Simulation summary

tetragonal Ag1 Al3 Cu2 (P4/mmm) | PET-OMat-S (machine-learned potential) | enthalpy of formation -0.12 eV per atom
cubic double perovskite ScPb<sub>2</sub>SbO<sub>6</sub>, +4.5% biaxial strain in the (001) plane | PBEsol | D<sub>calc</sub> 7.978 g/cm³ | average distance from each atom to its closest neighbor 2.180 Å | shortest Sb–neighbor distance in the first coordination shell 1.949 Å | largest Sb–ligand distance in the first coordination shell 2.045 Å | lattice strain perpendicular to the (001) planes -2.545 %
Ta3MoS7Se (P3m1) | r2SCAN+D3(BJ) (remark: doubtful) | near-Fermi-level density of states (DOS, window half-width ≈ 0.4 eV) 0.460 states/eV per atom
orthorhombic Co2 Fe1 Ni1 (Pmm2), on the lattice of FeCo2Pd | PBEsol | total magnetic moment per atom 1.66 μB/atom